crystal; space group; case; method; remark; result
(100) Sc2Te3 surface; #70; 8.1 Å thick layer; HSEsol; -; E_vac − E_CBM 4.20 eV
LiH2SeI; #51; Sb substituting for Se (Sb_Se), 1/8 substitution; vdW-DF2; doubtful: it includes the strain energy of another functional's geometry; substitution energy 1.63 eV